Computed values

| compound | symmetry | system | method | result |
|---|---|---|---|---|
| Cs2SiSe3 | C2/m, monoclinic | +5.4% shear deformation between [001] and [010] | r2SCAN+rVV10 | calculated band gap 2.52 eV |
| ZrTi3O8 | Cm, monoclinic | (010) biaxial strain, ε = +1% | DFT (PBEsol) | longest distance from Ti to its first shell of neighbours 2.089 Å; strain normal to the (010) plane -0.846 % |
| SnGe7S2Se6 | Pm | -0.8% biaxial strain in the (001) plane | DFT (PBEsol) | calculated smallest direct gap 0.721 eV |
| copper gallium diselenide (CuGaSe2) | Pmn2_1, orthorhombic | - | PET-OMAD-S (machine-learned potential) | energy relative to the I-42d order 54.13 meV/atom |
| MgGeO2 | P4/nmm | - | rev-vdW-DF2 | calculated smallest direct gap 2.245 eV |
| Sc2GaN3 | P-3m1, trigonal | - | DFT (PBEsol) | bulk modulus 217 GPa |
| HfSi5N8 | Pm, monoclinic | - | GFN1-xTB (tight binding) | volume 12.0 Å³/atom |
| CuPt-ordered GaAlAs2 | R3m | +1.2% uniaxial strain along [0001] | DFT (PBE) | energy relative to the unstrained cell 1.223 meV/atom; uniaxial stress, positive in tension 1.435 GPa |